Computed values

crystal & symmetry & case & functional & net spin moment [μB per atom] & measured \\
\hline
Ni3Pt & No. 221 & lattice parameters set to Ni3Fe values & revPBE & 0.6 & unstrained Ni3Pt (Cu3Au type, Pm-3m): saturation moment per atom = 0.415 μB (0 K, ordered state) \\
LaBiFe2O6 & No. 155 & - & LDA & 0.6 & - \\